Crystal	Space group	System	measured	Theory	Remark	Result
ordered Hf0.75Ti0.25O2	Amm2, No. 38	-	-	DFT-PBEsol	-	lattice constant a 3.522 Å; lattice constant b 7.036 Å; lattice constant c 10.33 Å; density 9.229 g/cm³; mean distance to the nearest neighbour 1.998 Å
ordered Hg0.8Zn0.2Te	I-4m2, No. 119	(110) in-plane biaxial strain of +0.75%	-	DFT-PBE	-	lattice constant a 4.640 Å; lattice constant c 33.09 Å; density 7.019 g/cm³; mean distance to the nearest neighbour 2.834 Å; shortest distance from Zn to its first shell of neighbours 2.730 Å; longest distance from Zn to its first shell of neighbours 2.730 Å
AlFeLa2O6	Fm-3m, No. 225	-	-	DFT-PBEsol	doubtful	lattice constant a 7.539 Å; mean distance to the nearest neighbour 2.034 Å
Ni3RuGe3Si	Pm, No. 6	(001) in-plane biaxial strain of +1.2%	-	DFT-PBEsol	-	lattice constant a 5.608 Å; lattice constant b 3.180 Å; lattice constant c 5.992 Å; density 8.130 g/cm³; mean distance to the nearest neighbour 2.352 Å; shortest distance from Ni to its first shell of neighbours 2.280 Å
ordered Cd0.25Zn0.75O	Pm, No. 6	uniaxially strained by -1% along [010]	-	DFT-PBEsol	-	lattice constant a 5.385 Å; lattice constant b 3.267 Å; lattice constant c 5.827 Å; density 6.035 g/cm³; mean distance to the nearest neighbour 1.989 Å; shortest distance from Cd to its first shell of neighbours 2.157 Å
ordered TiSi0.75Ge0.25	P2/m, No. 10	uniaxially strained by +0.8% along [001]	-	DFT-PBEsol	-	lattice constant a 4.276 Å; lattice constant b 3.605 Å; lattice constant c 7.601 Å; density 4.947 g/cm³; mean distance to the nearest neighbour 2.607 Å; shortest distance from Ge to its first shell of neighbours 2.653 Å
NaLiTaNbO6	C2	-0.5% uniaxial strain along [001]	-	DFT-PBE	-	lattice constant a 5.178 Å; lattice constant b 9.749 Å; lattice constant c 5.346 Å; density 4.985 g/cm³; mean distance to the nearest neighbour 2.003 Å; shortest distance from Ta to its first shell of neighbours 1.962 Å
ZnW6SiSe6	P-6, No. 174	uniaxially strained by +2.25% along [0001]	-	DFT-PBE	-	lattice constant a 8.231 Å; lattice constant c 4.699 Å; density 10.06 g/cm³; mean distance to the nearest neighbour 2.659 Å; shortest distance from W to its first shell of neighbours 2.587 Å; longest distance from W to its first shell of neighbours 2.827 Å
Hf2CaO5	Cmcm, No. 63	(001) in-plane biaxial strain of +1.5%	-	DFT-r2SCAN	-	lattice constant a 4.001 Å; lattice constant b 10.86 Å; lattice constant c 10.78 Å; density 6.763 g/cm³; mean distance to the nearest neighbour 2.061 Å; shortest distance from Hf to its first shell of neighbours 1.982 Å
layered lithium nickel dioxide	R-3m, No. 166	-	a = 2.887, c = 14.227 Å (O3 layered, rhombohedral), density 4.8 g/cm³	DFT-PBE	-	lattice constant a 2.895 Å; lattice constant c 14.19 Å; density 4.721 g/cm³; mean distance to the nearest neighbour 2.012 Å; shortest distance from Ni to another atom 1.973 Å
B4N3P	Pmm2, No. 25	-	-	DFT-PBEsol	-	lattice constant a 2.714 Å; lattice constant b 5.508 Å; lattice constant c 3.846 Å; density 3.357 g/cm³; mean distance to the nearest neighbour 1.628 Å
InSc2N3	I4/mmm, No. 139	-	-	DFT-PBE	-	lattice constant a 3.230 Å; lattice constant c 13.82 Å; density 5.686 g/cm³; mean distance to the nearest neighbour 2.234 Å
InCsOS	Pmm2, No. 25	at p = 4.5 GPa	-	DFT-PBE	-	lattice constant a 3.536 Å; lattice constant b 3.961 Å; lattice constant c 7.218 Å; density 4.858 g/cm³; mean distance to the nearest neighbour 2.357 Å; shortest distance from Cs to its first shell of neighbours 2.764 Å
MoN	P63/mmc	-	MoN (hexagonal): density 9.2 g/cm³ (298 K)	DFT-PBEsol	-	lattice constant a 2.834 Å; lattice constant c 11.30 Å; density 9.290 g/cm³; mean distance to the nearest neighbour 2.147 Å; shortest distance from Mo to its first shell of neighbours 2.133 Å; longest distance from Mo to its first shell of neighbours 2.191 Å
YSc3InN5	R3m	-	-	DFT-PBEsol	-	lattice constant a 3.258 Å; lattice constant c 39.41 Å; density 5.620 g/cm³; mean distance to the nearest neighbour 2.276 Å
AlB5N6	P-62m, No. 189	-	-	PBE+D3(BJ)	-	lattice constant a 4.527 Å; lattice constant c 6.423 Å; density 2.404 g/cm³; mean distance to the nearest neighbour 1.487 Å